Relaxed structures from a DFT study of N on O's site near the interface of amorphous HfO2 on amorphous In3GaZn2O8

They can include metastable forms and reference structures, such as a clean host or a free molecule. Learned potentials proposed many of the starting structures, and made any amorphous part.

A periodic cell (Ga10Hf40In30NO159Zn20, charge +5), relaxed in r2SCAN:
260
Lattice="11 0 0 0 11 0 0 0 26.6804" pbc="T T T"
O 5.217 3.337 0.025
In 1.7 9.262 0.256
O 4.3 5.819 0.357
O 5.034 10.985 0.522
Ga 0.804 4.109 0.709
O 3.444 8.287 0.752
In 9.599 1.851 0.919
O 10.464 5.408 0.906
Zn 4.894 1.795 1.106
O 0.377 7.781 1.128
O 6.968 5.413 1.41
Zn 6.903 7.474 1.473
O 7.369 9.634 1.495
O 8.84 7.372 1.705
In 9.621 9.397 1.775
O 0.513 2.655 1.873
O 0.671 10.196 1.911
In 1.777 0.964 1.994
Zn 5.688 4.103 1.995
O 1.896 5.022 2.031
In 4.79 9.508 1.98
Zn 7.151 0.475 2.098
In 3.616 6.537 2.145
In 8.812 5.253 2.323
O 9.168 0.393 2.42
Ga 0.694 6.449 2.392
O 3.466 2.132 2.495
O 6.34 2.265 2.454
O 9.056 3.2 2.752
O 5.354 7.627 2.792
O 3.076 10.415 2.963
Zn 2.987 3.821 3.302
O 2.059 7.31 3.343
O 4.596 4.978 3.393
O 5.744 10.749 3.513
O 10.509 5.818 3.659
In 1.516 9.238 3.727
Zn 4.172 0.847 3.832
Zn 7.583 2.472 3.904
In 10.912 3.505 3.873
O 10.26 9.105 3.92
O 0.601 1.322 4.084
O 7.93 5.593 4.3
In 9.901 0.16 4.444
In 5.808 6.478 4.599
In 9.232 7.369 4.611
O 7.971 0.72 4.879
O 1.842 3.711 4.919
O 7.27 8.045 4.86
In 6.676 9.919 5.202
O 3.368 1.19 5.572
O 7.112 3.126 5.699
O 9.887 3.635 5.694
O 3.881 6.835 5.702
O 1.863 9.245 5.792
Ga 8.175 4.633 5.897
In 1.405 1.628 5.96
In 2.654 5.207 6.199
O 4.772 9.626 6.304
O 6.346 5.524 6.424
O 10.703 0.176 6.456
O 9.904 7.848 6.525
Ga 3.338 8.391 6.516
Ga 4.401 0.366 6.774
Zn 0.23 9.222 6.833
In 7.736 1.425 6.884
Zn 5.567 3.632 6.864
O 7.51 10.344 7.089
O 5.635 1.568 7.299
O 1.061 5.49 7.449
O 3.872 4.204 7.51
O 8.809 5.195 7.591
In 10.654 3.961 7.688
O 0.996 2.198 7.934
Ga 9.174 6.978 7.925
Zn 6.147 6.409 8.03
O 9.113 2.302 8.155
O 2.885 8.034 8.298
In 10.418 0.597 8.566
N 3.846 10.727 8.618
O 7.584 7.587 8.71
O 0.464 9.718 8.746
O 6.285 3.717 8.943
Zn 1.482 6.65 8.944
In 7.288 9.735 9.005
Zn 5.724 1.822 9.343
O 10.431 7.02 9.289
O 4.824 10.748 9.328
Zn 2.051 2.076 9.517
In 4.298 4.457 9.569
O 7.245 0.813 9.666
In 8.194 3.628 9.662
In 2.308 9.539 9.726
O 10.239 4.272 9.823
O 5.331 6.363 9.769
O 9.182 10.063 9.79
O 3.986 2.385 9.853
O 2.665 5.676 10.253
Ga 10.47 8.782 10.289
O 10.527 1.234 10.545
O 2.237 0.425 10.622
Ga 9.895 5.959 10.815
O 1.247 7.995 10.764
O 6.371 9.081 10.799
In 7.065 7.102 10.938
O 8.1 5.308 11.118
In 3.859 7.16 11.148
In 8.586 0.629 11.267
O 1.703 2.956 11.262
O 9.157 7.72 11.352
O 3.609 9.168 11.456
O 8.484 2.737 11.621
In 10.627 3.063 11.667
Ga 5.205 10.075 11.801
In 3.626 1.935 11.936
Zn 0.826 0.437 11.961
O 4.115 4.098 12.028
O 10.856 9.721 12.143
O 5.427 0.872 12.211
In 2.079 4.814 12.159
O 10.921 5.263 12.205
O 5.505 6.769 12.501
Zn 8.073 4.194 12.88
In 1.312 8.309 12.869
O 7.932 10.613 12.928
O 2.691 6.639 13.127
O 10.745 1.525 13.192
Ga 5.053 5.101 13.238
In 9.165 8.838 13.17
O 2.522 0.907 13.432
O 5.211 9.808 13.697
O 6.429 4.053 13.767
O 1.245 3.904 13.948
O 10.692 7.469 13.905
O 7.76 7.677 14.06
Zn 5.913 7.979 14.066
Hf 6.385 0.423 14.273
O 9.236 4.495 14.394
Hf 10.967 5.551 14.422
Zn 3.352 10.366 14.37
Hf 1.21 2.011 14.718
O 2.267 8.741 14.689
Zn 9.84 0.689 14.807
O 4.351 5.301 14.954
O 5.177 1.912 15.06
O 8.108 0.395 15.37
Hf 3.164 6.983 15.384
O 0.548 10.932 15.37
Zn 8.301 6.723 15.592
O 10.482 2.407 15.702
O 4.915 7.969 15.696
Hf 5.827 3.887 15.762
O 1.495 5.906 15.827
O 2.488 2.38 16.211
O 5.883 10.766 16.179
O 7.481 2.76 16.341
O 9.98 5.917 16.268
O 3.133 10.72 16.285
O 6.974 5.425 16.373
Hf 9.24 3.83 16.454
Hf 1.383 9.711 16.717
Hf 4.354 1.205 16.867
O 7.644 7.941 17.047
Hf 5.82 8.941 17.237
Hf 7.794 0.896 17.333
O 4.686 3.393 17.336
O 2.522 7.829 17.284
O 10.816 8.281 17.365
O 0.143 4.109 17.591
O 9.499 10.689 17.648
Hf 0.662 6.41 17.679
Hf 2.022 3.313 17.915
O 9.236 2.095 18.222
O 8.625 4.646 18.231
O 5.958 1.268 18.324
Hf 7.062 6.047 18.344
Hf 9.057 8.805 18.336
O 5.321 7.378 18.441
O 4.498 9.904 18.528
O 7.24 10.026 18.522
O 1.309 10.661 18.481
O 3.369 1.876 18.673
O 2.195 5.175 18.714
O 0.899 2.128 19.114
Hf 10.495 0.558 19.24
O 6.011 4.796 19.342
Hf 3.608 8.145 19.397
Hf 5.232 2.984 19.457
Hf 10.078 3.671 19.451
O 10.683 5.865 19.498
O 8.353 7.183 19.481
O 1.493 7.708 19.729
O 10.019 9.486 19.993
Hf 2.519 0.666 20.102
Hf 5.913 10.698 20.055
O 6.839 2.453 20.505
O 4.538 1.048 20.732
O 9.838 1.933 20.695
O 8.734 4.492 20.741
Hf 1.536 5.771 20.652
O 3.623 6.572 20.669
O 2.729 9.696 20.738
O 5.096 9.037 20.918
O 0.65 0.177 21.006
O 0.505 3.979 21.031
Hf 9.292 6.35 21.145
O 4.293 3.694 21.152
Hf 0.71 9.068 21.196
O 7.357 10.69 21.384
O 2.311 1.919 21.723
O 0.104 6.969 21.879
Hf 7.488 3.501 22.006
Hf 0.327 2.128 22.084
O 8.025 7.622 22.082
Hf 4.387 5.487 22.24
O 6.402 5.213 22.377
O 2.255 5.616 22.55
Hf 3.908 9.128 22.598
Hf 8.218 9.534 22.649
Hf 4.15 2.154 22.67
O 1.965 8.546 22.821
O 10.23 9.406 22.796
O 4.181 0.029 23.123
O 8.826 5.371 23.091
O 6.2 2.358 23.265
O 8.906 2.604 23.266
O 4.825 7.371 23.286
O 0.62 0.668 23.735
O 4.059 4.044 23.659
O 0.446 3.249 23.803
Hf 7.216 6.611 23.775
Hf 1.346 6.858 23.822
O 7.255 8.668 24.248
O 8.612 10.907 24.269
Hf 9.732 4.181 24.511
O 3.239 1.847 24.599
Hf 7.537 1.689 24.659
Hf 10.515 10.25 24.688
O 6.115 0.204 24.937
O 10.906 5.909 24.894
O 3.704 9.188 24.865
O 5.727 5.792 25.01
O 2.803 6.289 25.057
O 0.566 8.492 25.246
Hf 4.104 0.103 25.257
Hf 1.179 1.902 25.273
O 8.032 3.488 25.493
O 8.36 6.298 25.509
Hf 3.849 4.367 25.625
Hf 4.47 7.399 25.61
Hf 7.274 9.872 26.035
O 10.83 0.577 26.206
O 10.583 3.135 26.172
O 9.273 9.14 26.237
O 2.152 3.544 26.275
Zn 6.904 4.839 26.25
Hf 10.028 7.11 26.329
O 2.367 0.323 26.528
O 6.046 8.293 26.559
O 7.889 0.936 26.671

A periodic cell (Ga10Hf40In30NO159Zn20, charge +4, net moment 1 μB), relaxed in r2SCAN:
260
Lattice="11 0 0 0 11 0 0 0 26.6804" pbc="T T T"
O 5.223 3.346 0.028
In 1.683 9.274 0.29
O 4.299 5.828 0.369
O 5.026 10.988 0.526
Ga 0.784 4.128 0.709
O 3.434 8.305 0.758
In 9.598 1.854 0.931
O 10.422 5.455 0.882
Zn 4.937 1.797 1.123
O 0.282 7.807 1.158
O 6.989 5.447 1.405
O 7.391 9.672 1.49
Zn 6.897 7.517 1.573
In 9.609 9.396 1.815
O 0.517 2.673 1.877
O 0.676 10.215 1.917
In 1.785 0.982 2.005
Zn 5.7 4.133 1.996
O 1.876 5.056 2.01
In 4.791 9.538 2.006
In 3.6 6.56 2.15
Zn 7.183 0.474 2.204
O 8.753 7.454 2.289
O 9.209 0.415 2.44
In 8.802 5.259 2.356
Ga 0.658 6.462 2.414
O 3.474 2.146 2.5
O 6.343 2.293 2.466
O 9.06 3.206 2.758
O 5.312 7.66 2.842
O 3.073 10.44 2.991
Zn 2.974 3.837 3.286
O 2.029 7.343 3.325
O 4.58 4.995 3.383
O 5.736 10.755 3.564
O 10.527 5.743 3.681
In 1.51 9.269 3.753
Zn 4.174 0.873 3.864
Zn 7.583 2.499 3.911
In 10.908 3.525 3.893
O 10.311 9.174 4
O 0.624 1.356 4.11
O 7.879 5.578 4.327
In 9.92 0.206 4.459
In 9.137 7.425 4.506
In 5.771 6.467 4.621
O 7.977 0.719 4.878
O 1.851 3.726 4.923
O 7.188 8.01 5.048
In 6.642 9.917 5.252
O 3.401 1.225 5.617
O 7.092 3.125 5.7
O 9.831 3.597 5.705
O 3.845 6.822 5.688
O 1.855 9.26 5.821
Ga 8.131 4.638 5.906
In 1.436 1.648 5.982
In 2.642 5.201 6.226
O 4.745 9.638 6.36
O 10.734 0.187 6.493
O 6.26 5.495 6.461
O 9.865 7.813 6.469
Ga 3.333 8.39 6.503
Ga 4.415 0.379 6.832
Zn 0.18 9.193 6.797
In 7.768 1.429 6.867
Zn 5.533 3.613 6.875
O 7.513 10.355 7.119
O 5.691 1.579 7.3
O 1.023 5.459 7.445
O 3.797 4.122 7.561
O 8.752 5.189 7.611
In 10.597 3.959 7.663
O 0.96 2.288 7.922
Ga 9.12 6.995 7.887
Zn 6.132 6.464 8.022
O 9.089 2.244 8.238
O 2.853 7.883 8.239
In 10.475 0.571 8.582
N 3.842 0.201 8.696
O 7.551 7.613 8.724
O 0.439 9.629 8.773
O 6.271 3.757 8.933
Zn 1.428 6.556 8.961
In 7.136 9.764 9.027
O 2.602 0.357 9.213
Zn 5.664 1.832 9.312
O 10.364 6.995 9.269
O 4.519 10.255 9.306
Zn 2.143 2.398 9.404
In 8.171 3.659 9.644
In 4.351 4.525 9.567
In 2.334 9.3 9.648
O 7.074 0.742 9.795
O 10.245 4.257 9.82
O 5.315 6.425 9.798
O 9.121 10.063 9.774
O 4.014 2.486 10.016
O 2.677 5.666 10.281
Ga 10.421 8.765 10.254
O 10.698 1.111 10.587
Ga 9.886 5.949 10.814
O 1.188 7.898 10.759
O 6.306 9.055 10.873
In 7.074 7.116 10.951
O 8.094 5.302 11.13
In 8.581 0.602 11.227
In 3.867 7.165 11.233
O 1.741 2.878 11.266
O 9.153 7.719 11.367
O 8.508 2.707 11.563
In 10.644 3.017 11.61
O 3.432 9.204 11.559
Ga 5.108 10.114 11.747
In 3.732 2.109 12.101
O 4.099 4.186 12.137
O 10.881 9.69 12.138
Zn 0.762 0.399 12.163
In 2.05 4.81 12.156
O 10.915 5.232 12.195
O 5.397 0.882 12.253
O 5.524 6.797 12.538
Zn 8.092 4.139 12.877
In 1.325 8.279 12.858
O 7.971 10.631 12.946
O 2.709 6.629 13.133
O 10.666 1.6 13.232
In 9.177 8.841 13.183
O 2.442 0.846 13.264
Ga 5.079 5.167 13.319
O 5.176 9.816 13.661
O 6.432 4.046 13.758
O 1.26 3.893 13.945
O 10.695 7.446 13.889
O 7.767 7.7 14.082
Zn 5.929 8.038 14.075
Hf 6.377 0.398 14.274
Zn 3.326 10.353 14.339
O 9.235 4.479 14.394
Hf 10.963 5.535 14.426
Hf 1.156 2.015 14.749
O 2.247 8.73 14.697
Zn 9.797 0.717 14.825
O 5.156 1.901 15.027
O 4.375 5.32 15.022
O 0.526 10.925 15.319
O 8.09 0.348 15.399
Hf 3.163 6.999 15.424
Zn 8.304 6.727 15.603
O 4.917 7.992 15.696
O 10.501 2.412 15.754
Hf 5.849 3.867 15.769
O 1.497 5.896 15.827
O 2.486 2.391 16.196
O 3.096 10.746 16.238
O 5.847 10.753 16.164
O 7.49 2.731 16.322
O 9.986 5.918 16.256
O 7.007 5.398 16.374
Hf 9.227 3.847 16.481
Hf 1.363 9.711 16.704
Hf 4.351 1.194 16.867
O 7.649 7.93 17.059
Hf 5.828 8.937 17.25
O 4.709 3.366 17.322
O 2.517 7.845 17.278
Hf 7.807 0.893 17.352
O 10.812 8.272 17.36
O 0.138 4.124 17.604
O 9.515 10.675 17.648
Hf 0.651 6.396 17.684
Hf 2.012 3.311 17.911
O 9.237 2.081 18.235
O 8.619 4.631 18.239
O 5.964 1.262 18.319
Hf 9.06 8.797 18.348
Hf 7.078 6.019 18.362
O 5.316 7.386 18.437
O 4.498 9.924 18.515
O 7.25 10.028 18.523
O 1.312 10.662 18.462
O 3.369 1.877 18.663
O 2.205 5.171 18.705
O 0.9 2.127 19.109
Hf 10.501 0.558 19.24
O 5.974 4.813 19.343
Hf 3.62 8.157 19.41
Hf 5.248 2.992 19.457
Hf 10.062 3.674 19.461
O 10.69 5.869 19.507
O 8.355 7.178 19.493
O 1.507 7.711 19.725
O 10.031 9.48 19.995
Hf 2.527 0.671 20.104
Hf 5.923 10.719 20.06
O 6.844 2.431 20.496
Hf 1.547 5.769 20.644
O 4.532 1.045 20.731
O 9.842 1.931 20.697
O 3.635 6.577 20.67
O 2.734 9.704 20.737
O 8.739 4.5 20.763
O 5.101 9.048 20.905
O 0.656 0.176 21.002
O 0.51 3.979 21.03
O 4.309 3.684 21.16
Hf 9.305 6.353 21.164
Hf 0.721 9.066 21.197
O 7.36 10.68 21.393
O 2.316 1.92 21.723
O 0.129 6.974 21.877
Hf 7.483 3.477 21.995
Hf 0.333 2.126 22.085
O 8.028 7.626 22.087
Hf 4.415 5.485 22.235
O 6.424 5.204 22.386
O 2.276 5.6 22.536
Hf 3.934 9.132 22.605
Hf 4.159 2.157 22.681
Hf 8.226 9.532 22.666
O 1.992 8.553 22.817
O 10.243 9.398 22.802
O 4.194 0.035 23.126
O 8.854 5.402 23.111
O 6.204 2.344 23.26
O 8.923 2.603 23.251
O 4.848 7.369 23.271
O 0.632 0.663 23.738
O 4.079 4.053 23.667
O 0.46 3.238 23.804
Hf 7.232 6.617 23.79
Hf 1.402 6.856 23.799
O 7.266 8.668 24.263
O 8.635 10.908 24.267
Hf 9.738 4.167 24.491
O 3.246 1.852 24.605
Hf 7.548 1.681 24.667
Hf 10.526 10.257 24.694
O 10.953 5.898 24.847
O 6.127 0.2 24.949
O 3.738 9.187 24.859
O 5.752 5.808 25.025
O 2.832 6.293 25.049
O 0.592 8.486 25.245
Hf 4.114 0.103 25.269
Hf 1.192 1.903 25.284
O 8.025 3.514 25.449
O 8.399 6.337 25.532
Hf 3.856 4.375 25.636
Hf 4.499 7.409 25.637
Hf 7.282 9.879 26.085
O 10.834 0.582 26.203
O 10.579 3.15 26.175
Hf 10.112 7.101 26.235
O 2.144 3.563 26.273
Zn 6.919 4.844 26.265
O 9.281 9.102 26.264
O 2.366 0.325 26.521
O 7.915 0.967 26.638
O 6.058 8.284 26.594

A periodic cell (Ga10Hf40In30NO159Zn20, charge +5), relaxed in r2SCAN:
260
Lattice="11 0 0 0 11 0 0 0 26.6804" pbc="T T T"
O 5.245 3.369 0.017
In 1.681 9.275 0.292
O 4.299 5.832 0.383
O 5.028 10.996 0.533
Ga 0.784 4.137 0.715
O 3.43 8.31 0.774
In 9.606 1.857 0.925
O 10.42 5.462 0.896
Zn 4.937 1.816 1.072
O 0.273 7.816 1.175
O 6.983 5.452 1.416
O 7.402 9.664 1.495
Zn 6.896 7.52 1.585
In 9.613 9.393 1.821
O 0.51 2.686 1.89
O 0.683 10.222 1.929
In 1.788 0.992 1.98
Zn 5.683 4.143 2.002
O 1.871 5.071 2.019
In 4.793 9.54 2.005
Zn 7.188 0.492 2.148
In 3.598 6.572 2.159
O 8.746 7.457 2.33
O 9.215 0.418 2.435
O 3.458 2.193 2.438
In 8.797 5.261 2.359
Ga 0.655 6.473 2.43
O 6.288 2.286 2.492
O 9.047 3.207 2.766
O 5.315 7.669 2.871
O 3.09 10.475 2.989
Zn 2.954 3.853 3.286
O 2.03 7.352 3.348
O 4.569 5.003 3.404
O 5.762 10.756 3.556
O 10.525 5.739 3.697
Zn 4.239 0.948 3.753
In 1.533 9.29 3.75
Zn 7.573 2.492 3.897
In 10.896 3.525 3.898
O 10.326 9.175 4.021
O 0.633 1.369 4.115
O 7.868 5.564 4.34
In 9.94 0.211 4.443
In 9.156 7.412 4.518
In 5.771 6.453 4.629
O 7.995 0.712 4.867
O 1.845 3.737 4.944
O 7.206 7.967 5.122
In 6.697 9.887 5.203
O 3.455 1.333 5.521
O 7.061 3.106 5.697
O 9.805 3.578 5.719
O 3.858 6.815 5.75
O 1.875 9.299 5.832
Ga 8.102 4.619 5.909
In 1.471 1.657 5.966
In 2.665 5.181 6.257
O 4.76 9.645 6.292
O 10.745 0.202 6.505
O 6.229 5.452 6.482
O 9.892 7.812 6.482
Ga 3.336 8.404 6.507
Ga 4.528 0.424 6.613
In 7.794 1.435 6.832
Zn 0.186 9.214 6.788
Zn 5.505 3.603 6.92
O 7.49 10.372 7.109
O 5.705 1.578 7.342
O 1.033 5.477 7.453
In 10.597 3.984 7.645
O 8.738 5.18 7.619
O 3.749 4.068 7.656
O 0.952 2.317 7.901
Ga 9.138 6.986 7.887
Zn 6.125 6.458 8.022
O 9.045 2.212 8.281
O 2.878 7.95 8.277
N 3.739 0.093 8.427
In 10.479 0.595 8.588
O 7.565 7.592 8.716
O 2.564 0.305 8.814
O 0.441 9.65 8.801
O 6.27 3.717 8.987
Zn 1.453 6.563 8.966
In 7.183 9.716 9.005
O 4.421 10.311 9.091
Zn 5.739 1.824 9.342
Zn 2.172 2.605 9.303
O 10.374 7.005 9.278
In 8.198 3.702 9.64
In 4.382 4.483 9.668
In 2.275 9.301 9.719
O 10.271 4.264 9.807
O 5.343 6.386 9.801
O 9.126 10.078 9.77
O 6.93 0.574 9.957
O 3.99 2.337 9.965
O 2.706 5.703 10.28
Ga 10.4 8.769 10.279
O 10.721 1.098 10.598
Ga 9.903 5.955 10.822
O 1.165 7.891 10.802
O 6.186 8.983 10.779
In 7.08 7.096 10.965
O 8.117 5.296 11.139
In 8.585 0.598 11.245
O 1.762 2.939 11.195
In 3.911 7.22 11.214
O 9.135 7.725 11.37
O 8.521 2.696 11.535
O 3.474 9.288 11.493
In 10.669 3.013 11.605
Ga 5.208 10.133 11.794
O 4.137 4.171 12.05
In 3.699 2.088 12.071
Zn 0.735 0.376 12.202
In 2.068 4.844 12.15
O 10.926 5.232 12.194
O 10.85 9.677 12.157
O 5.383 0.904 12.315
O 5.533 6.788 12.534
Zn 8.097 4.1 12.885
In 1.293 8.257 12.894
O 7.907 10.58 12.915
O 2.74 6.652 13.107
O 2.425 0.842 13.248
O 10.656 1.61 13.236
In 9.152 8.83 13.211
Ga 5.087 5.144 13.29
O 6.428 4.02 13.747
O 5.184 9.795 13.674
O 1.284 3.883 13.916
O 10.67 7.422 13.901
O 7.757 7.654 14.077
Zn 5.926 8.009 14.101
Hf 6.369 0.407 14.304
Zn 3.325 10.35 14.338
O 9.239 4.446 14.393
Hf 10.957 5.508 14.432
O 2.25 8.723 14.692
Hf 1.172 2.014 14.757
Zn 9.817 0.722 14.868
O 4.366 5.303 14.984
O 5.142 1.897 15.05
O 0.543 10.922 15.309
O 8.098 0.348 15.386
Hf 3.163 6.99 15.423
Zn 8.299 6.713 15.619
O 4.912 7.979 15.711
O 10.525 2.418 15.762
Hf 5.839 3.862 15.771
O 1.495 5.886 15.817
O 2.489 2.394 16.205
O 3.099 10.742 16.232
O 5.853 10.751 16.177
O 7.485 2.722 16.313
O 9.98 5.9 16.253
O 6.989 5.394 16.38
Hf 9.223 3.834 16.495
Hf 1.366 9.704 16.717
Hf 4.345 1.189 16.886
O 7.647 7.93 17.059
O 4.711 3.371 17.332
O 2.507 7.843 17.268
Hf 5.827 8.934 17.264
Hf 7.803 0.888 17.355
O 10.808 8.268 17.357
O 0.136 4.125 17.613
O 9.513 10.676 17.645
Hf 0.648 6.39 17.686
Hf 2.01 3.314 17.922
O 9.234 2.086 18.225
O 8.613 4.631 18.242
O 5.966 1.263 18.325
Hf 7.071 6.017 18.372
O 5.313 7.387 18.448
Hf 9.059 8.795 18.352
O 4.494 9.931 18.517
O 7.249 10.027 18.529
O 1.313 10.662 18.463
O 3.368 1.88 18.671
O 2.203 5.177 18.705
O 0.899 2.125 19.115
Hf 10.499 0.559 19.243
O 5.974 4.816 19.365
Hf 3.621 8.162 19.426
Hf 5.248 2.994 19.468
Hf 10.059 3.677 19.469
O 10.688 5.875 19.508
O 8.35 7.179 19.497
O 1.509 7.716 19.729
O 10.033 9.482 19.994
Hf 2.525 0.674 20.115
Hf 5.923 10.723 20.07
O 6.843 2.427 20.503
Hf 1.545 5.773 20.648
O 4.53 1.046 20.739
O 9.836 1.933 20.695
O 3.632 6.577 20.675
O 2.73 9.708 20.746
O 8.736 4.505 20.767
O 5.095 9.05 20.908
O 0.651 0.179 21.005
O 0.508 3.981 21.03
O 4.307 3.684 21.168
Hf 9.302 6.358 21.169
Hf 0.718 9.069 21.203
O 7.357 10.68 21.404
O 2.312 1.922 21.732
O 0.128 6.977 21.881
Hf 7.483 3.477 22
Hf 0.328 2.128 22.087
O 8.026 7.629 22.095
Hf 4.415 5.486 22.238
O 6.424 5.203 22.397
O 2.276 5.601 22.54
Hf 3.93 9.133 22.613
Hf 4.158 2.16 22.688
Hf 8.22 9.534 22.679
O 1.988 8.556 22.824
O 10.238 9.402 22.809
O 4.193 0.037 23.133
O 8.856 5.405 23.117
O 6.204 2.346 23.27
O 8.922 2.602 23.257
O 4.842 7.37 23.277
O 0.631 0.666 23.742
O 4.077 4.058 23.673
O 0.461 3.241 23.806
Hf 7.234 6.615 23.796
Hf 1.404 6.856 23.802
O 7.261 8.665 24.276
O 8.632 10.907 24.287
Hf 9.738 4.169 24.494
O 3.248 1.856 24.613
Hf 7.544 1.684 24.674
Hf 10.528 10.26 24.698
O 10.957 5.897 24.853
O 3.734 9.185 24.867
O 6.128 0.2 24.958
O 5.753 5.816 25.035
O 2.831 6.293 25.06
Hf 4.114 0.102 25.268
Hf 1.193 1.911 25.282
O 0.594 8.487 25.253
O 8.032 3.512 25.462
O 8.402 6.336 25.541
Hf 3.85 4.384 25.638
Hf 4.5 7.41 25.642
Hf 7.285 9.872 26.087
O 10.835 0.589 26.209
O 10.587 3.159 26.18
Hf 10.115 7.101 26.237
O 2.148 3.563 26.288
Zn 6.917 4.842 26.272
O 9.284 9.101 26.271
O 2.366 0.323 26.522
O 6.047 8.293 26.613
O 7.9 0.974 26.664
